Computed values

Compound	System	Functional	Remark	Result
methylated amorphous SiO2 (a model of SiOCH), with 2.8 Si-CH3 and 1.4 OH per nm²	reaction O-H* + HfCl4 → O-HfCl3* + HCl, 1.45 nm² cell	rev-vdW-DF2//r²SCAN+rVV10	r2SCAN+rVV10 missed its lab check on barriers; one patch of a glass that a learned potential made; the slab may have a lower form	reaction barrier from the adsorbed state 0.59 eV; E_TS − E(separated reactants) -0.22 eV
P6_3mc ZnO	stress-free, single domain	r2SCAN	-	e33 1.26 C/m²; e31 -0.64 C/m²; e15 -0.50 C/m²; e31,f -1.29 C/m²
gas-phase oxidative addition of SiH2Cl2 to Rh(acac) to form RhH(SiHCl2)(acac)	acac: acetylacetonate	ωB97X-D3(BJ)	a ground state's spin is unsure; the bond is only partly broken in the product	entropy change of the reaction at 298 K and 1 bar -188.5 J/(mol K); zero-point vibrational energy contribution to the heat of reaction 6.2 kJ mol⁻¹
the reaction CH3Cl* → CH3* + Cl* on Ni/Si-terminated NiSi(010) (axes b < a < c)	-	r²SCAN+rVV10//rev-vdW-DF2	not checked against measurements	surface reaction energy ΔE, each adsorbate in its own cell -2.36 eV
an isolated pair of neutral Ge and Ba atoms	lowest electronic state found, relative to the separate atoms	scalar-relativistic MP2	not checked against measurements	potential energy of interaction with the atoms 0.4 Å apart 4926.2 eV; potential energy of interaction with the atoms 0.45 Å apart 3462.3 eV; potential energy of interaction with the atoms 0.5 Å apart 2514.4 eV; potential energy of interaction with the atoms 0.6 Å apart 1425.4 eV; potential energy of interaction with the atoms 0.7 Å apart 853.2 eV; potential energy of interaction with the atoms 0.8 Å apart 515.7 eV
dissociative (e,2e) reaction of gas-phase IrO2I leading to neutral IrO2 and the I⁺ ion	-	ωB97M-V//ωB97X-D3(BJ)	not checked against measurements; includes a large, rough spin-orbit shift	0 K thermochemical threshold energy 12.67 eV
AlN(0001) with 75% of the surface Al atoms bearing NH2 and 25% bearing NH3	tetrakis(ethylmethylamido)hafnium adsorbed, in-plane cell area 1.00 nm², pressure of the gas 10 Pa	transition-state theory on rev-vdW-DF2//r²SCAN+rVV10	not checked against measurements; crowded by its periodic images; the polar slab has an unscreened field	log10 of the equilibrium fractional coverage by the intact molecule at 250 °C, ignoring reactions -8.3
a-Ta2O5 with an OH site density of 4.7 sites/nm²	reaction C4H12NOSi* + H* → C4H13NOSi at a full inhibitor layer of bis(dimethylamino)dimethylsilane (bound by SiMe2(NMe2)2 + H* → SiC4H12N* + C2H7N; 3.1 per nm²), 1.27 nm² supercell	rev-vdW-DF2//r²SCAN+rVV10	r2SCAN+rVV10 missed its lab check on layers' densities and losses; one patch of a glass that a learned potential made; the slab has a lower form	energy barrier to reaction 0.58 eV; ΔE_rxn to the adsorbed products 0.57 eV; reaction energy to the separated products 1.91 eV; ΔE_des (gaseous product) 1.34 eV